First-principles data

Within r2SCAN on HSE06 geometries, a Si dopant on a Ga site complexed with an O self-interstitial in Ga1 In1 O4 Zn1 (P2/m, no. 10) (Ga and Zn ordered in rows, charge 0, spin 1/2, about C1 symmetry, nucleus: Si with 5 O at 1.70 to 1.74 Å, part of the defect, 1.7 Å from the atom with the most spin) (remark: this charge is never the stable one; the isotropic part lacks core polarization) is found to have an isotropic ²⁹Si hyperfine coupling a of 28.8 MHz and an axial ²⁹Si hyperfine coupling b (A∥ = a + 2b) of 0.63 MHz.
Within TASK, oxygen vacancy near the a-Al2O3/a-InGaZnO4 interface (2.4 Å into the a-InGaZnO4 from interface 1) (remark: one site in one model; the glass itself may hold the carrier; a nearby site is lower; a lower state of another sort isn't counted; a lower structure may be missing; the same calculation in HSE06 missed its lab check) is found to have a transition level above valence band of amorphous InGaZnO4 (+2/0) of 1.87 eV.
sodium adatom on free-standing single-layer 1T-HfS2 was studied in r2SCAN+rVV10 (remark: depends on the cell's size; not checked against measurements), where its binding energy of the free neutral atom to the sheet (positive if bound) equals 2.46 eV.
the reaction [AlH(CH3)2]2(g) + 1/2 [NiCl2]2(g) → Ni(s) + Al(CH3)3(g) + Al(CH3)Cl2(g) + H2(g) was studied in r2SCAN+rVV10//rev-vdW-DF2 (remark: this method missed its lab check, putting depositions too far uphill), where its electronic reaction energy equals -2.06 eV, its reaction free energy with each gas at 1 bar (200 °C) equals -3.02 eV, its reaction free energy with each gas at 1 bar (300 °C) equals -3.20 eV and its reaction free energy with each gas at 1 bar (400 °C) equals -3.39 eV.
A Zn atom (bonded to 4 O; 2.37 Å from the defect) at an O vacancy holding one H (charge -1; as H on metal; the missing O was bonded to 1 In, 2 Ga and 1 Zn; nearest metals Ga at 1.7 Å, Ga at 1.7 Å, Zn at 1.9 Å, In at 2.6 Å and Ga at 3.2 Å) in amorphous In-Ga-Zn-O (In:Ga:Zn = 1:3:6) was studied in DFT (r2SCAN) (remark: such values missed their lab check; a learned potential made the glass; metals trap two of the electrons, and in HSE06 such forms are almost never as stable as charge +1), where its quadrupole coupling C_Q of ⁶⁷Zn equals 36.4 MHz and its field-gradient asymmetry η equals 0.55.
Within DFT (r2SCAN), an O atom (bonded to 3 In and 1 Ga; 3.23 Å from the defect) at an O vacancy (charge +2; the missing O was bonded to 1 In and 2 Ga; nearest metals In at 2.1 Å, Ga at 2.2 Å, Ga at 2.3 Å, Ga at 2.7 Å and Ga at 3.2 Å) in amorphous In-Ga mixed oxide with a molar In-to-Ga ratio of 1:1 (remark: not checked against measurements; a learned potential made the glass; includes a lasting rearrangement of the glass; without the cell's charged background, about 0.2 eV higher per unit of positive charge; with the core hole its sign may differ) is found to have an initial-state O 1s binding-energy shift (relative to its element's mean in the defect-free film) of 0.35 eV and an initial-state O 1s binding-energy shift (relative to the same atom without the defect) of 0.09 eV.
Within DFT (r2SCAN), a vacancy of N next to interstitial H in Si2N2O (Cmc21) (charge -2, C1 symmetry) is found to have a bond length H-Si (at the defect) of 1.568 Å and a net spin moment of 0 μB.
Within rev-vdW-DF2, Cu(hfac)(vtms) adsorbed on Al-terminated θ-CuAl2(001) (hfac: hexafluoroacetylacetonate, vtms: vinyltrimethylsilane, SiC5H12) (remark: this method missed its lab check on binding energies) is found to have a harmonic free energy of adsorption at 10 Pa (200 °C) of -1.84 eV, a harmonic free energy of adsorption at 10 Pa (300 °C) of -1.52 eV and a harmonic free energy of adsorption at 10 Pa (400 °C) of -1.21 eV.
The reaction O-SiMe3* + HfCl4 → O-HfCl3* + SiMe3Cl (inhibitor's displacement; following O-H* + SiMe3(NMe2) → O-SiMe3* + HNMe2; the grafted Si is bonded to one O of the surface) on α-cristobalite SiO2(101) with single silanols (one OH per surface Si) at 4.9 per nm² (1.63 nm² slab cell) was studied in r2SCAN+rVV10, where its Hf-O distance at the transition state (a bond that the reaction forms) equals 2.17 Å, its Si-Cl distance at the transition state (a bond that the reaction forms) equals 2.73 Å, its Si-O distance at the transition state (a bond that the reaction breaks) equals 2.48 Å, its Hf-Cl distance at the transition state (a bond that the reaction breaks) equals 2.43 Å and its lower bound on the transition state's imaginary frequency equals 158 cm-1.
the asymmetric 52.2° Σ75 (3 -4 0)/(2 -11 10) grain boundary of CsCl-type NiAl with interstitial carbon (site at rank 98 of 108 in descending stability according to a machine-learned interatomic potential, solute atoms per area 0.81 nm⁻²) was studied in DFT (r2SCAN) (remark: not checked against measurements; may depend on the cell's size), where its segregation energy from its most stable site in bulk NiAl (negative if bound) equals -0.01 eV.
Within optB88-vdW//rev-vdW-DF2, Si-terminated TiSi(210) (lattice constants b < c < a) with adsorbed TiBr3 (remark: the same calculation in rev-vdW-DF2 missed its lab check on binding energies) is found to have a harmonic free energy of adsorption at 10 Pa (200 °C) of -1.89 eV, a harmonic free energy of adsorption at 10 Pa (300 °C) of -1.61 eV and a harmonic free energy of adsorption at 10 Pa (400 °C) of -1.33 eV.
Within ωB97M-V//ωB97X-D3(BJ), the Cl-loss channel forming TaClBr⁻ in DEA to gaseous TaCl2Br (remark: not checked against measurements; a ground state's spin is unsure) is found to have a thermochemical threshold energy at 0 K of 3.07 eV.